| crystal | space group | case | theory | remark | E_vac − E_CBM [eV] |
|---|---|---|---|---|---|
| Sn3P4(11-20) surface | R-3m | t_film = 8.2 Å | r2SCAN+D3(BJ)-ATM | - | 4.75 |
| SrIn2I4(001) surface | C2/m | t_film = 16.4 Å | HSE06 | - | 2.69 |
| HgIn2PbCl4(010) surface | C2/m | t_film = 10.8 Å | HSE06 | - | 3.07 |
| GaGeSe | R-3m | 2D form, 2L | HISS | - | 4.03 |
| Ba2HgAsBi(110) surface | Cmc21 | t_film = 9.2 Å | HSE06 | - | 1.75 |
| Rb2AgCl7 | C2/m | (010) surface, 10.3 Å film | r2SCAN | - | 6.33 |
| Ga2BP3(11-20) surface | P3m1 | t_film = 5.4 Å | HSE06 | - | 5.06 |
| beta-Ca3N2(10-10) surface | - | t_film = 3.5 Å | LDA | - | 0.90 |
| MgZnO2 | Pmma | (100) surface, 10.6 Å film | r2SCAN | - | 2.36 |
| Rb2PoBr6(111) surface | Fm-3m | t_film = 18.7 Å | TASK | - | 3.14 |
| MgCrF6(11-20) surface | P312 | t_film = 4.8 Å | r2SCAN | - | 7.63 |
| BeCd3S4(100) surface | I-42m | t_film = 11.2 Å | HSEsol | - | 5.11 |
| ordered In0.5Ga0.5Te | P-3m1 | 2D form, 1-layer slab | HISS | doubtful | 3.74 |
| In3AsSSe2(100) surface | Pmn21 | t_film = 4.1 Å | r2SCAN | - | 3.66 |
| KTaN2(110) surface | I-42d | t_film = 4.1 Å | r2SCAN+rVV10 | - | 2.62 |
| Cd4ZnS5 | - | (010) film, about 10 Å thick ({110} on the underlying cubic axes), with O for the outermost S | r2SCAN | - | 4.14 |